Computed values

crystal	space group	system	method	result	experimental value
TaRbS3	P63mc	-	r²SCAN	formation energy from the elements -1.3 eV atom⁻¹	-
TiCoGa	P-62m	-	GGA-PBE	formation energy from the elements -0.5 eV atom⁻¹	-
InAuHf	F-43m	-	r²SCAN	net spin moment 0.0 μ_B/atom	-
OsCrPb2O6	Fm-3m	-	r²SCAN	largest site-resolved magnetic moment 2.26 μB; magnetization 0.00 T; energy of the lowest non-ferromagnetic order relative to the ferromagnetic state -266 meV per magnetic atom	-
Al5Mn4Si3	P4mm	-	r²SCAN	volume per atom 12 Å3/atom	-
MoLi2O4	Pmn21	non-spin-polarized	r²SCAN	formation energy from the elements -2.3 eV atom⁻¹	MoLi2O4 (R-3): formation enthalpy = -363.36 kcal/mol (298 K)
TcFe2ZnO6	R3	-	r²SCAN	density 5.92 g/cm³; E_hull (compound itself excluded from the hull) 35 meV per atom; atomisation energy per atom 5.05 eV atom⁻¹	-
Al3Th	P63/mmc	-	r²SCAN	bulk modulus B 90 GPa	-